Calculated properties

| compound | symmetry | system | method | remark | result |
|---|---|---|---|---|---|
| ordered Cs0.5Rb0.5TlI2 | P2/m | neutral V(Tl) center (site 2 of 2), 32-atom supercell | PBEsol | - | total spin magnetic moment of the cell 0.999 μB; maximum local spin moment 0.098 μB |
| LiBaInCl6 | P312 | neutral H(i) center, 27-atom supercell | r2SCAN | - | total spin magnetic moment of the cell 1 μB; maximum local spin moment 0.349 μB |
| Li2MnBr5 | Cm | Ti(Mn) center, site fraction 1/4 | PBEsol | doubtful: the moment doesn't fit the electron count, so bands are partly filled on this k-mesh | total spin magnetic moment of the cell 4.333 μB; maximum local spin moment 3.881 μB |
| β-indium(II) selenide | - | Ir(Se) center, site fraction 1/16 | r2SCAN+D3(BJ)-ATM | doubtful: the moment doesn't fit the electron count, so bands are partly filled on this k-mesh | total spin magnetic moment of the cell 0.857 μB; maximum local spin moment 0.284 μB |
| LiCoSO4F | P-1 | Fe substituting for Co (site 1 of 2), 1 in 4 | r2SCAN | - | total spin magnetic moment of the cell 13 μB; maximum local spin moment 3.541 μB |
| Li2B2S5 | Cmcm | Bi(S) center (site 1 of 3), site fraction 1/30 | PBEsol | - | total spin magnetic moment of the cell 1 μB; maximum local spin moment 0.159 μB |
| Ti3NbN4 | Pm-3m | Fe substituting for Ti, 1 in 12 | HSE06 | doubtful | total spin magnetic moment of the cell 4.588 μB |
| La2W3O12 | C2/c | Ru substituting for W (4-fold site), 1 in 6 | AM05 | - | total spin magnetic moment of the cell 1.999 μB; maximum local spin moment 1.020 μB |
| MgAl2Se4 | I-4 | neutral Al interstitial, 35-atom cell | r2SCAN | - | total spin magnetic moment of the cell 1 μB; maximum local spin moment 0.245 μB |
| Ag2TeI4 | I4/m | As(Te) center, site fraction 1/4 | mBEEF | - | total spin magnetic moment of the cell 0.998 μB; maximum local spin moment 0.432 μB |
| orthorhombic zinc silicon nitride | - | Bi(Zn) center, site fraction 1/8 | r2SCAN | - | total spin magnetic moment of the cell 1 μB; maximum local spin moment 0.168 μB |
| RhIrB2O6 | R-3 | Pt(Ir) center, site fraction 1/4 | PBEsol+SOC | - | total spin magnetic moment of the cell 0.979 μB; maximum local spin moment 0.418 μB; largest magnitude of the atomic orbital moment μL 0.087 μB |
| alpha-Ga2O3 | R-3c | Ti substituting for Ga, 1 in 16 | PBEsol | doubtful: the moment doesn't fit the electron count, so bands are partly filled on this k-mesh | total spin magnetic moment of the cell 0.785 μB; maximum local spin moment 0.526 μB |
| tetragonal silver indium disulfide | - | Zr(In) center, site fraction 1/8 | LDA | doubtful | total spin magnetic moment of the cell 0.185 μB; maximum local spin moment 0.124 μB |
| Co2Ga2Sn | P-3m1 | neutral V(Ga) center, 30-atom supercell | PBEsol | doubtful | total spin magnetic moment of the cell 0.825 μB; maximum local spin moment 0.131 μB |
| ordered CuAlS0.5Se1.5 | C2 | Sb(Se) center (site 2 of 2), site fraction 1/18 | LDA | doubtful: the moment doesn't fit the electron count, so bands are partly filled on this k-mesh | total spin magnetic moment of the cell 0.808 μB; maximum local spin moment 0.123 μB |
| BeO (beryllium monoxide) | P42/mnm | Ru(Be) center, site fraction 1/16 | r2SCAN | - | total spin magnetic moment of the cell 2 μB |
| Na4TlI5 | Immm | Cd(Na) center (site 1 of 2), site fraction 1/12 | r2SCAN+rVV10 | - | total spin magnetic moment of the cell 1 μB; maximum local spin moment 0.466 μB |
| Sc2Zn2O5 | R3m | neutral Zn(Sc) center (5-fold site), 36-atom supercell | r2SCAN | - | total spin magnetic moment of the cell 0.993 μB; maximum local spin moment 0.218 μB |
| ordered Sc0.375Ga0.25Al0.375N | P3m1 | Fe(Ga) center (site 2 of 2), site fraction 1/6 | LDA | - | total spin magnetic moment of the cell 5 μB; maximum local spin moment 3.919 μB |
| NbTeBr3 | P2/c | neutral Cu(i) center, 40-atom supercell | rVV10 | doubtful: the moment doesn't fit the electron count, so bands are partly filled on this k-mesh | total spin magnetic moment of the cell 0.750 μB; maximum local spin moment 0.319 μB |
| In2AlPSb2 | P3m1 | Hg substituting for In (site 3 of 4), 1 in 16 | LDA | doubtful: the moment doesn't fit the electron count, so bands are partly filled on this k-mesh | total spin magnetic moment of the cell 0.612 μB; maximum local spin moment 0.120 μB |
| CaAl2SiO6 | Cc | Sn(Al) center (6-fold site), site fraction 1/8 | PBEsol | - | total spin magnetic moment of the cell 0.926 μB; maximum local spin moment 0.191 μB |
| Fe3GaSn2 | P6/mmm | neutral Ga vacancy, 36-atom cell | PBEsol | doubtful: the moment doesn't fit the electron count, so bands are partly filled on this k-mesh | total spin magnetic moment of the cell 2.839 μB; maximum local spin moment 2.208 μB |